Computed values

We ran MACE-MPA-0 (machine-learned potential) on ScHfLuTi5 (space group Amm2) and found that its shear modulus (VRH average) is 42.59 GPa, its Hill Young's modulus E<sub>H</sub> is 111.1 GPa, its Poisson's ratio (Hill) is 0.305, its longitudinal sound speed in the polycrystalline material is 4.747 km/s, its polycrystalline transverse sound velocity is 2.515 km/s and its Debye characteristic temperature from elastic data is 310.1 K.